Calculated properties

| Compound | Symmetry | measured | Functional | Remark | Bulk modulus [GPa] |
|---|---|---|---|---|---|
| Mn2Ir3Ge | P63/mmc, hexagonal | - | r2SCAN meta-GGA | not the ground state | 203 |
| Ti3GaC2 MAX phase | - | - | PET-OMAD-S (machine-learned potential) | - | 157 |
| Ti2WCo6Ni3 | R3m, rhombohedral | - | EAM (force field) | - | 158 |
| Mn3Pt | Pm-3n, cubic | Mn3Pt (Pm-3m): bulk modulus = 111 GPa | r2SCAN meta-GGA | not the ground state | 124 |
| L12 TiCo3 | - | - | r2SCAN meta-GGA | doubtful | 200 |
| YScTl2Se4 | P2/m | - | PET-OMat-S (machine-learned potential) | - | 40 |
| Hf2ZrVN4 | Pmmm, orthorhombic | - | DFT (PBEsol) | doubtful: the run may have ended in a false, metastable or unconverged electronic or spin state | 281 |
| C6H23N3NiO7Te | P-1, triclinic | - | rVV10 | - | 19 |